[PBEsol ΔSCF on r²SCAN+rVV10 geometries] bare CoSi2(111), ending in a Si-Co-Si trilayer, C atom (bonded to O, and to Co of the surface) of intact adsorbed CO, coverage 0.91 per nm² (remark: its lab check passed, but had no case like this): core-level C 1s binding energy (from the Fermi level, calibrated to one measured line) = 286.05 eV
[ωB97M-V//ωB97X-D3(BJ)] gas-phase ion-pair formation e⁻ + RhCp(CO)(NCMe) → RhCp(NCMe)⁻ + CO⁺ + e⁻, NCMe: acetonitrile (remark: not checked against measurements; spin-contaminated): thermochemical threshold energy at 0 K = 15.87 eV
[r2SCAN] H solute at the (10-13)[1-210] symmetrical tilt grain boundary in hcp Ru, one solute atom per 0.67 nm² (remark: only its sign was checked against measurements; the host has moments that may be an artifact): Rice-Wang change in the work of separation per solute atom (negative if embrittling) (solute at its most stable site on either fracture surface) = -0.70 eV, change in the work of separation per area (solute at its most stable site on either fracture surface) = -0.17 J/m²
[transition-state theory with Eckart tunneling on PW6B95-D3(BJ)//ωB97X-D3(BJ)] gas-phase reaction Al(CH3)3 + Si(OCH3)(OSiH3)3 → Al(OSi(OSiH3)3)(CH3)2 + C2H6, second reactant: a molecular model of a methoxy group; surface modeled: silica (remark: not checked against measurements): log10 of the rate constant in cm³ molecule⁻¹ s⁻¹ (100 °C, high-pressure limit) = -37.9, log10 of the rate constant in cm³ molecule⁻¹ s⁻¹ (200 °C, high-pressure limit) = -33.2, log10 of the rate constant in cm³ molecule⁻¹ s⁻¹ (300 °C, high-pressure limit) = -30.1, log10 of the rate constant in cm³ molecule⁻¹ s⁻¹ (400 °C, high-pressure limit) = -27.9
[r²SCAN+rVV10] antipolar Pbca ZrO2 (100) slab in vacuum (3 cation layers), indexed on a 10.1 × 5.3 × 5.1 Å cell, bare (remark: not checked against measurements): energy of the crystal that it was cut from relative to the bulk monoclinic (P21/c) phase = 21.0 meV per cation
[DLPNO-CCSD(T)/CBS//B3LYP-D4 plus ωB97M-V/SMD solvation] silicon–chlorine bond cleavage in SiCl2(OH)-Cl by HF under aqueous conditions, 3 further explicit waters, etchant at 1 mol/L, associative path (remark: this method missed its lab check; the change with temperature is unreliable): log10 of the Eyring rate per bond in s⁻¹ (80 °C, 1 mol/L of etchant) = 3.4
[HSE06] AlSb (aluminum antimonide), substitutional La impurity at the Al site: distance from the La atom to its nearest neighbour, Sb (charge 0) = 2.98 Å, displacement of the La atom from the lattice site (charge 0) = 1.48 Å
[r²SCAN+rVV10 on rescaled r²SCAN geometries] AlSc (space group Pm-3m, #221), H at a vacancy trap on the Al sublattice (remark: not checked against measurements): log10 of the vacancies per host atom needed to trap half of the H (100 °C) = -9.5, log10 of the vacancies per host atom needed to trap half of the H (400 °C) = -5.5, log10 of the vacancies per host atom needed to trap half of the H (800 °C) = -3.6
[HSE06 on r²SCAN+rVV10 geometries] unsupported 4-cation-layer (100) slab cleaved from ferroelectric o-HfO2 (Pca21), polar axis c, bare (remark: not checked against measurements; the k-mesh can miss a band edge): ionisation energy (mean of both faces) = 8.38 eV, electron affinity (mean of both faces) = 2.90 eV, calculated band gap (counting any surface states) = 5.48 eV
[ωB97M-V//r²SCAN+rVV10] clean α-Al2O3(0001), reaction Al(HCOO)3* + 3 H* (on O) → Al vacancy holding 3 H + Al(HCOO)3(g) at a top Al atom (originally bonded to 3 O), 1.37 nm² cell (remark: not checked against measurements): desorption energy of the etch product = 6.15 eV
[r²SCAN+rVV10] clean surface of InGaZnO4 in the amorphous phase, surface Zn atom (bonded to 3 O, and to C and Zn of the adsorbate; 1.4 Å below the adsorbate-free surface's top heavy atom) beside intact adsorbed ZnEt2, coverage 0.86 per nm² (remark: one small patch, and a learned potential made the glass; at best metastable, as a reacted form is lower): shortest bond length Zn-O = 1.92 Å, longest bond length Zn-O = 2.11 Å, bond length Zn-C (to the adsorbate) = 2.14 Å, bond length Zn-Zn (to the adsorbate) = 2.61 Å
[ωB97X-V] bimolecular oxidative-addition reaction between NiCl2(g) and NH3(g) producing NiH(NH2)Cl2(g) (remark: spin-contaminated; a species has a lower, rearranged form): Hirshfeld charge on the Ni in the product = 0.28 e